Q: What does DD-PBE0 on HSE06 geometries give for a missing oxygen atom in A-La$_{2}$O$_{3}$ (charge -1, spin 1/2, on the O site with 6 La at a mean 2.73 Å, about C3v symmetry, nucleus: O with 4 La at 2.31 to 2.42 Å, 2.42 Å from the atom with the most spin, mean of 3 alike) (remark: this charge is never the stable one; the defect's images may have set the spin's place)?
A: The ¹⁷O hyperfine coupling (A$_{xx}$ + A$_{yy}$ + A$_{zz}$)/3 is -2.21 MHz, the oxygen-17 anisotropic hyperfine constant b, defined by A∥ = a + 2b is -3.49 MHz, the ¹⁷O NQCC is 1.07 MHz and the N↑ − N↓ in the atom's Voronoi cell is 0.070 electrons.

Task: estimate the DFT (r2SCAN) result for the complex formed by a missing oxygen atom and a nitrogen dopant on an oxygen site in ordered Hf$_{0.5}$Zr$_{0.5}$O$_{2}$ (Pc) (polar orthorhombic phase, Hf and Zr in alternate (001) planes, charge -1, on the O site with 2 Hf at 2.12 to 2.24 Å and 2 Zr at 2.15 to 2.26 Å and the O site with 2 Hf at 2.13 to 2.25 Å and 2 Zr at 2.13 to 2.26 Å) (remark: such values missed their lab check, which had only other elements).
Answer: Zr 3d E$_{B}$(defective) − E$_{B}$(pristine) in the initial-state picture for an atom 3.0 Å from the defect centre -0.68 eV, zirconium 3d initial-state chemical shift in binding energy, referenced to the perfect lattice and averaged over the 2 atoms in the lower-valued of 2 distinct sets lying 3.1 Å from the centre of the defect -0.46 eV and initial-state chemical shift of the zirconium 3d binding energy, referenced to the perfect lattice, for the atom with the higher value of 2 distinct kinds lying 3.1 Å from the centre of the defect -0.31 eV

Task: estimate the rev-vdW-DF2 result for a single substitutional W impurity in the surface plane of Ir(100) (remark: the real surface reconstructs, unlike this one).
Answer: W height above the topmost atoms of the clean surface 0.02 Å, W offset from the lattice site 0.02 Å, W–Ir NN distance 2.63 Å, Bader effective charge of W 1.02 e and largest host-lattice atomic displacement u$_{max}$ 0.04 Å

Task: estimate the scalar-relativistic ωB97M-V result for an isolated Hf⁰–Ir⁰ atom pair (lowest electronic state found, relative to the separate atoms) (remark: not checked against measurements; lacks spin-orbit coupling, which matters here).
Answer: interaction energy at a separation of 1.8 Å -1.743 eV and interaction energy at a separation of 2 Å -4.503 eV

Q: What does transition-state theory on HSE06-D3(BJ)//r²SCAN+rVV10 give for the reaction O-H* + SiMe2(nBu)(NMe2) → O-SiMe2(nBu)* + HNMe2 (SiMe2(nBu)(NMe2) = butyl(dimethylamino)dimethylsilane) on amorphous Al$_{2}$O$_{3}$ with 7.2×10¹⁴ OH/cm² (2.22 nm² cell, gas at 10 Pa) (remark: r2SCAN+rVV10 missed its lab check on sticking probabilities; a lower path may exist; one patch of a glass that a learned potential made; the slab has a lower form)?
A: The activation energy of the reaction from the adsorbed state, from the local Arrhenius slope at 250 °C is 1.02 eV, the log10 of the surface reaction rate constant relative to the adsorbed state, k in s⁻¹, T = 250 °C is 2.4, the log10 of the reverse rate constant in s⁻¹ at 250 °C is -3.0 and the lg of the reactive collision probability at the surface at 250 °C is -6.0.

Task: estimate the r²SCAN+rVV10 result for the etch step (*N)3Si(NH2) + HF(g) + HF(g) → (*N)2SiF(NH2) + *NH + HF(g) (HF breaking the Si-N back bond, with a second HF as the proton's relay) on β-Si$_{3}$N$_{4}$(10$\bar{1}$0) slab capped with 4.5 NH$_{2}$/nm² and 4.5 NH/nm² (1.32 nm² cell) (remark: the saddle covers only a later part of the step).
Answer: ZPE(TS) − ZPE(separated reactants) 0.16 eV

Q: What does r²SCAN+rVV10 give for AlCl3 adsorbed on bare amorphous HfO2 (coverage 0.84 per nm², intact) (remark: one small patch, and a learned potential made the glass)?
A: The shortest adsorbate–surface Cl–Hf distance is 2.65 Å, the shortest adsorbate–surface Al–O distance is 1.73 Å and the largest Δr(Al–Cl) upon adsorption is 0.195 Å.

Task: estimate the r²SCAN with semicore states result for an O atom (bonded to 2 In and 2 Ga at 2.00 to 2.20 Å) in a-In-Ga-O (cation ratio In:Ga = 1:2) (defect-free, quenched sample 1) (remark: such values missed their lab check; a learned potential made the glass).
Answer: ¹⁷O quadrupole coupling C_Q (eQV_zz/h) -1.77 MHz

Q: What does DFT-PBEsol give for GaN (P6$_{3}$mc) (wurtzite structure, in shear on (11-20) along [0001], other stresses relaxed)?
A: The true shear stress τ at γ = 21% is 18.2 GPa, the true shear stress τ at γ = 24.5% is 20.8 GPa, the true shear stress τ at γ = 28% is 23.1 GPa and the true shear stress τ at γ = 31.5% is 25.0 GPa.

Q: What does RPBE//r²SCAN+rVV10 give for the reaction Ru(cymene)(chd) → Ru(cymene)* + chd* (Ru(cymene)(chd) = (1,3-cyclohexadiene)(p-cymene)ruthenium) on bare Ru(0001) (1.01 nm² cell) (remark: not checked against measurements)?
A: The reaction energy from the separated reactants to the adsorbed products, with the surface annealed is -0.34 eV.

Q: What does DFT (r2SCAN) give for Cu at the Σ11 (113)[1-10] symmetric tilt grain boundary in fcc Rh (substituting for Rh, 1.19 solute atoms per nm²)?
A: The minimum Cu-Rh distance is 2.51 Å, the QTAIM (Bader) atomic charge of the Cu solute is 0.23 e and the expansion normal to the boundary relative to the clean boundary is -0.01 Å.

Task: estimate the LAK on r²SCAN geometries result for an In atom (neighbours O at 2.08, 2.10, 2.13, 2.23 and 2.25 Å; nearest metal Ga at 3.21 Å; 2.32 Å from the defect) at an O vacancy (charge +1; the missing O was bonded to 3 In; nearest metals In at 1.8 Å, In at 2.3 Å, In at 2.4 Å, Ga at 2.9 Å and Ga at 3.5 Å) in InGaZnO$_{4}$ (amorphous, quench rate = 3 K/ps) (remark: not checked against measurements; a learned potential made the glass; it may ionize in a larger cell; the isotropic part lacks core polarization; this form is never the stable one in HSE06).
Answer: ¹¹⁵In Fermi contact hyperfine coupling 245 MHz, ¹¹⁵In hyperfine interaction along the principal axis of weakest coupling 233 MHz, second-strongest principal hyperfine coupling to the indium-115 nucleus 237 MHz and largest-magnitude principal value of the ¹¹⁵In hyperfine tensor 267 MHz

Q: What does harmonic transition-state theory on RPBE//rev-vdW-DF2 give for cleavage of oxygen from surface-bound MoOI$_{3}$, with MoI$_{3}$ and O both staying adsorbed, on Mo$_{3}$Si(110) terminated by silicon?
A: The log10(k$_{1}$/s⁻¹), forward step, T = 200 °C is 8.3, the log10(k$_{1}$/s⁻¹), forward step, T = 300 °C is 9.1, the log10(k$_{1}$/s⁻¹), forward step, T = 400 °C is 9.8 and the log10 of the reverse reaction rate per site in s⁻¹ at unit coverages and 300 °C is 6.0.

Q: What does r²SCAN+rVV10 with PBEsol's Born charges and ε∞ give for Sb/N co-substituted anatase TiO$_{2}$ with 2 Sb on the Ti sublattice and 2 N on the O sublattice per 8 f.u. (lowest arrangement found, stress-free, space group Pmm2, the ideal anatase cell's axes a ≤ b, single domain at 0 K and fixed strain) (remark: this method missed its lab check; a very soft mode makes the permittivity uncertain along one axis; functionals disagree over twofold along one direction; functionals disagree on whether it's polar; the cell is polar, so this may be a frozen ferroelectric's response)?
A: The lowest principal value of the static dielectric constant κ is 20.2, the second-largest principal static dielectric constant is 49.0 and the highest principal value of the static permittivity tensor is 151.

Task: estimate the ωB97M-V/SMD//B3LYP-D4 with no outer waters result for [ZrF$_{3}$(OH)(H$_{2}$O)$_{4}$] in aqueous solution (dodecahedral, singlet).
Answer: IAO partial charge of Zr 1.80 e, average IAO charge per F ligand -0.62 e, IAO group charge averaged over the water ligands 0.14 e, hydroxide ligand IAO charge -0.52 e and partial charge on the most positive H atom from intrinsic atomic orbital analysis 0.429 e

Q: What does ωB97X-D3(BJ) give for gaseous CH3N(CH3)Si(CH3)2SiCl2CH3?
A: The electric dipole moment is 2.54 D.

Q: What does LAK on r²SCAN geometries give for a Zn atom (bonded to 4 O; to 5 O without the defect; 2.62 Å from the defect) at interstitial H (charge -1; as a hydroxyl; nearest metals Zn at 2.2 Å, In at 2.4 Å, Zn at 2.5 Å, In at 2.6 Å and Zn at 2.6 Å) in a-In-Zn-O (cation ratio In:Zn = 1:3) (remark: such values missed their lab check; a learned potential made the glass; it may ionize in a larger cell; metals trap two of the electrons, and in HSE06 such forms are almost never as stable as charge +1; includes a lasting rearrangement of the glass)?
A: The QCC C_Q for Zn-67 is -11.0 MHz.

Task: estimate the r²SCAN+rVV10 result for wurtzite Al$_{0.83}$Sc$_{0.17}$N doped with 12.5% Y on the cation sites (stress-free, one quasi-random Al34Sc8Y6N48 cell).
Answer: effective coordination number of Al 3.9, d$_{mean}$(Al), bond length 1.911 Å, effective coordination number of Y 4.1, d$_{mean}$(Y), bond length 2.209 Å, effective coordination number of Sc 3.9 and d$_{mean}$(Sc), bond length 2.080 Å

Q: What does r²SCAN+rVV10//rev-vdW-DF2 give for CH$_{3}$C(a) → CH$_{2}$C(a) + H(a) on the Al-terminated (001) face of θ-CuAl$_{2}$ (remark: the same calculation in rev-vdW-DF2 missed its lab check; the surface itself rearranges)?
A: The transition-state energy relative to the adsorbed reactant is 1.43 eV.

Task: estimate the r²SCAN ΔSCF on HSE06 geometries result for a Ga atom (bonded to 4 O at 1.83 to 1.87 Å; 5.2 Å into the β-Ga2O3 from the interface) in a stack of amorphous Al2O3 on β-Ga2O3(-201) (remark: atoms' shifts narrowly missed their lab check; one small model of the interface; the glass has partly ordered).
Answer: Ga 2p CLS vs. the average BE in the β-Ga$_{2}$O$_{3}$ interior -0.09 eV

Task: estimate the HSE06//r²SCAN+rVV10 result for the reaction HCl(g) → HCl(surface, split or whole) on α-cristobalite SiO$_{2}$(101) with 4.9 × 10^14 cm⁻² single silanols, after adsorbing 1.2 × 10^14 cm⁻² HCl (1.63 nm² cell) (remark: not checked against measurements).
Answer: average reaction energy from zero to this coverage -0.41 eV and average reaction energy from 0.6 per nm² to this coverage -0.46 eV

Task: estimate the r²SCAN + defect scattering theory result for vanadium at a substitutional site in W (Im$\bar{3}$m) (remark: spin-orbit coupling would change it).
Answer: Δρ$_{0}$/c in the dilute limit 0.164 μΩ cm per at.%

Task: estimate the ωB97M-V//PBE0-D3(BJ) result for the gas-phase reaction [Mg(CF3)2]2 → 2 Mg(CF3)2 (remark: not checked against measurements; a species has a lower, rearranged form).
Answer: enthalpy of dissociation at 298 K 192.4 kJ mol⁻¹, reaction free energy at 298 K and 1 bar 136 kJ mol⁻¹, reaction free energy at 500 K and 1 bar 98 kJ mol⁻¹ and reaction free energy at 700 K and 1 bar 62 kJ mol⁻¹

Q: What does HSE06 (relaxed in HSE06) give for N on O's site in amorphous In-Ga-Zn oxide (In:Ga:Zn = 2:2:1) (at an O site originally bonded to Ga at 1.82 Å, Ga at 1.86 Å, Zn at 1.95 Å) (remark: a learned potential made the glass; not checked against measurements, and a related check on crystals missed; the RPA puts such levels lower in energy; one site in one model)?
A: The (+/-) charge transition level below the CBM is 0.57 eV.